the reaction Zr(CH3O)(MeCp)2(CH3)* → Zr(MeCp)2(CH3)* + CH3O* on Si-terminated ZrSi2(021) (axes c < a < b) was studied in optB88-vdW//rev-vdW-DF2 (remark: the same calculation in rev-vdW-DF2 missed its lab check; an earlier saddle may be higher; only an estimate, as no saddle converged), where its energy barrier for the surface reaction from the adsorbed initial state equals 0.89 eV and its saddle-point energy with respect to the gaseous reactant equals -0.61 eV.
the polar orthorhombic Pca21 phase of HfO₂ with sulfur on 1.56% of the anion sites (stress-free, Hf32O63S cell) was studied in HSE06 on r²SCAN+rVV10 geometries (remark: not checked against measurements), where its calculated bandgap energy (counting any defect levels) equals 5.02 eV.
Within CCSD(T)//ωB97X-D3(BJ), the gas-phase dissociative electron attachment e⁻ + 4-MeOC6H4NH2 → C7H8NO (SMILES COc1ccc([NH])cc1) + H⁻ (parent molecule: 4-methoxyaniline) (remark: not checked against measurements) is found to have a thermochemical threshold at 0 K of 3.02 eV.
Within r²SCAN+rVV10, the band of the scissor of SiH2 bonded to Si (mixed with the scissor of SiH2 bonded to two Si; one mode per cell) at the reacting site after the step Si2H6(g) → Si2H5* + H* (at the two atoms of one dimer (bare Si and bare Si)) on adsorbate-free Si(001)-(2x1) (2.4 nm² cell) (remark: not checked against measurements; the product may have lower forms) is found to have an infrared intensity per cell for polarization perpendicular to the surface of 0.4 km/mol.
The band of the rock of CH2 bonded to C and Zn (mixed with the rock of CH3 bonded to C; one mode per cell) at the reacting site after the step O-H* + ZnEt2 → O-ZnEt* + C2H6 on a-InGaZnO₄ with 6.9 surface OH sites per nm² (1.2 nm² cell) was studied in rev-vdW-DF2 (remark: such values missed their lab check in r2SCAN+rVV10; one small patch, and a learned potential made the glass; the product may have lower forms), where its band position (harmonic approximation) equals 621 1/cm.
Within DFT-HSE06, extra O atom at an interstitial site near the amorphous HfO₂/amorphous InGaZnO₄ interface (0.0 Å into the amorphous HfO2 from interface 1, bonded to 2 O at charge +2, bonded to 1 Ga + 1 Hf + 1 Zn at charge -2) (remark: one site in one model; the glass itself may hold the carrier; its depth differs with its charge; this method missed its lab check) is found to have a thermodynamic charge-state transition energy (+2/+1) measured from the valence band top of amorphous InGaZnO₄ of 0.82 eV, a thermodynamic transition level (+2/+1), energy below the conduction band minimum of amorphous InGaZnO₄ of 1.80 eV, a thermodynamic charge-state transition energy (+2/+1) measured from the valence band top of amorphous HfO₂ of 0.56 eV and a thermodynamic transition level (+2/+1), energy below the conduction band minimum of amorphous HfO₂ of 4.99 eV.
a Ga dangling bond backed by two As atoms and one O atom near the Al₂O₃ interface with the cation-terminated (001) face of In₀.₅Ga₀.₅As (0.5 Å into the In0.5Ga0.5As from interface 2, the lower cation-terminated (001) face of In0.5Ga0.5As against Al2O3, total charge 0, reaction: among the atoms of Ga-H + H′2, a step that breaks In-H and H-H and forms Ga-H, In-O and H-H) was studied in HISS (remark: one path at one site in one model; a more direct path may be much lower; not checked against measurements), where its transition-state energy relative to the isolated neutral passivated site and gas-phase H₂ equals 1.09 eV.
Within HSE06 ΔSCF on r²SCAN geometries, a copper dopant on an yttrium site in cubic yttrium sesquioxide (Ia3̄, No. 206) (charge -2, on the Y site with 6 O at 2.25 to 2.33 Å, atom: O with 1 Cu at 1.90 Å and 3 Y at 2.24 to 2.33 Å, 1.9 Å from the defect) (remark: such values missed their lab check) is found to have an O 1s core-level shift relative to the perfect crystal of -0.45 eV.
Within DFT-PBEsol, Mg migration by the vacancy mechanism in wurtzite BeO (P63mc) (path: the lowest for long-range travel within one plane, on Be's site, paired with a vacancy of Be, charge -2) (remark: not checked against measurements) is found to have a diffusion energy barrier of 1.60 eV.
Si₂Cl₆ on Ni/Si-terminated NiSi(111) with 1.3 iPr-amd nm⁻² preadsorbed (1.54 nm² cell, iPr-amd: N,N'-diisopropylacetamidinate) was studied in optB88-vdW//rev-vdW-DF2 (remark: the same calculation in rev-vdW-DF2 missed its lab check on clean surfaces; the clean surface's cell may differ in width), where its change in adsorbate binding energy from the clean surface (positive = weakened, negative = strengthened) equals -0.16 eV.
Interstitial N in α-Al2O3 (R-3c) (charge +3, no free-carrier scattering, 1e20 defects/cm³) was studied in r²SCAN + T-matrix and Boltzmann transport (remark: this method missed its lab check on dopants that give free carriers; the defect's scattering is probably a little low), where its mean phonon-defect scattering rate at 2 THz (force-constant perturbation only) equals 1.6 ns⁻¹, its mean phonon-defect scattering rate at 3 THz (force-constant perturbation only) equals 9.1 ns⁻¹, its mean phonon-defect scattering rate at 4 THz (force-constant perturbation only) equals 35 ns⁻¹, its mean phonon-defect scattering rate at 6 THz (force-constant perturbation only) equals 270 ns⁻¹, its mean phonon-defect scattering rate at 8 THz (force-constant perturbation only) equals 280 ns⁻¹ and its mean phonon-defect scattering rate at 12 THz (force-constant perturbation only) equals 250 ns⁻¹.
Within DFT-r2SCAN, an In atom (bonded to 5 O; to 6 O without the defect; 2.28 Å from the defect) at an O vacancy (charge 0; the missing O was bonded to 3 In; nearest metals In at 1.6 Å, In at 1.9 Å, In at 2.3 Å, In at 3.3 Å and In at 3.5 Å) in amorphous In-Ga oxide (In:Ga = 2:1) (remark: not checked against measurements; a learned potential made the glass; with the core hole its sign may differ) is found to have an initial-state ΔBE(In 1s) vs. the In mean in the defect-free film of 0.44 eV and an initial-state In 1s core-level binding energy shift relative to the same atom in the defect-free structure of 0.41 eV.